With HSE06 + SOC, we obtain for Ca4SrTe5 in #139 an intrinsic S at 900 K of -268 μV K⁻¹.
With HSE06 + SOC, we obtain for As2SeS2 in #14 a Seebeck coefficient S of the undoped material in its most conductive direction at 900 K of -664 μV K⁻¹, an undoped Seebeck coefficient along the second-best conducting direction at 900 K of -109 μV K⁻¹ and a thermoelectric power of the undoped crystal along its least conducting principal axis at 900 K of -22 μV K⁻¹.